{"compound": "MgGaAlTeSe3", "space_group": "P1", "method": "DFT (r2SCAN)", "remark": "signs depend on the cell's orientation", "SHG coefficient d22 [pm/V]": 2.86, "SHG coefficient d31 [pm/V]": 2.10, "SHG coefficient d12 [pm/V]": 1.58, "SHG coefficient d16 [pm/V]": 0.19}
{"compound": "Li2Ga2GeS6", "space_group": "Fdd2", "method": "DFT (r2SCAN)", "remark": "signs depend on the cell's orientation", "SHG coefficient d31 [pm/V]": 9.34, "SHG coefficient d32 [pm/V]": -3.77, "SHG coefficient d33 [pm/V]": -2.19}
{"compound": "CuAlTeSe", "space_group": "I212121", "method": "DFT (r2SCAN)", "remark": "signs depend on the cell's orientation", "SHG coefficient d14 [pm/V]": 10.6}
{"compound": "B2SeS2", "space_group": "I41md", "method": "DFT (r2SCAN)", "remark": "signs depend on the cell's orientation", "SHG coefficient d33 [pm/V]": 3.76, "SHG coefficient d31 [pm/V]": 2.39}
{"compound": "BaSrZnWO6", "space_group": "F-43m", "method": "DFT (r2SCAN)", "remark": "signs depend on the cell's orientation", "SHG coefficient d14 [pm/V]": -0.38}
{"compound": "langasite-type Sr3Ga3TaSi2O14", "method": "DFT (r2SCAN)", "remark": "signs depend on the cell's orientation", "SHG coefficient d11 [pm/V]": -0.79}
{"compound": "AlPO4", "space_group": "P21", "method": "DFT (r2SCAN)", "remark": "signs depend on the cell's orientation", "SHG coefficient d16 [pm/V]": 0.22, "SHG coefficient d22 [pm/V]": -0.14, "SHG coefficient d14 [pm/V]": -0.09, "SHG coefficient d23 [pm/V]": -0.02}
{"compound": "ZnBe2Te3", "space_group": "Cc", "method": "DFT (r2SCAN)", "remark": "signs depend on the cell's orientation", "SHG coefficient d33 [pm/V]": 23.0, "SHG coefficient d11 [pm/V]": -16.7, "SHG coefficient d12 [pm/V]": 15.9, "SHG coefficient d31 [pm/V]": -11.3, "SHG coefficient d32 [pm/V]": -11.1, "SHG coefficient d13 [pm/V]": 0.33}
{"compound": "BaZnB2O5", "space_group": "C2", "method": "DFT (r2SCAN)", "remark": "signs depend on the cell's orientation", "SHG coefficient d14 [pm/V]": -1.55, "SHG coefficient d16 [pm/V]": 1.50, "SHG coefficient d22 [pm/V]": -1.35, "SHG coefficient d23 [pm/V]": 0.52}
{"compound": "c-Zr3N4", "space_group": "I-43d", "method": "DFT (r2SCAN)", "remark": "signs depend on the cell's orientation", "SHG coefficient d14 [pm/V]": 4.23}
{"compound": "TiSnO4", "space_group": "Cm", "method": "DFT (r2SCAN)", "remark": "signs depend on the cell's orientation", "SHG coefficient d33 [pm/V]": -5.12, "SHG coefficient d32 [pm/V]": -2.47, "SHG coefficient d11 [pm/V]": 2.24, "SHG coefficient d13 [pm/V]": -2.24, "SHG coefficient d31 [pm/V]": -1.21, "SHG coefficient d12 [pm/V]": 0.78}
{"compound": "CeHf3O8", "space_group": "P1", "method": "DFT (r2SCAN)", "remark": "signs depend on the cell's orientation", "SHG coefficient d14 [pm/V]": -1.24, "SHG coefficient d12 [pm/V]": 0.80, "SHG coefficient d33 [pm/V]": -0.74, "SHG coefficient d32 [pm/V]": 0.10}
{"compound": "Sr2ZnSnO5", "space_group": "Cmc21", "method": "DFT (r2SCAN)", "remark": "signs depend on the cell's orientation", "SHG coefficient d32 [pm/V]": 0.71, "SHG coefficient d31 [pm/V]": -0.56, "SHG coefficient d33 [pm/V]": -0.16}
{"compound": "BaZnO2", "space_group": "P3121", "method": "DFT (r2SCAN)", "remark": "signs depend on the cell's orientation", "SHG coefficient d11 [pm/V]": 4.69}
{"compound": "ordered Mg0.8Hg0.2S", "space_group": "R3m", "method": "DFT (r2SCAN)", "remark": "signs depend on the cell's orientation", "SHG coefficient d22 [pm/V]": 10.5, "SHG coefficient d33 [pm/V]": -4.57, "SHG coefficient d31 [pm/V]": 3.74}
{"compound": "CsCdPO4", "space_group": "P21", "method": "DFT (r2SCAN)", "remark": "signs depend on the cell's orientation", "SHG coefficient d22 [pm/V]": -1.10, "SHG coefficient d16 [pm/V]": 0.68, "SHG coefficient d14 [pm/V]": -0.62, "SHG coefficient d23 [pm/V]": 0.10}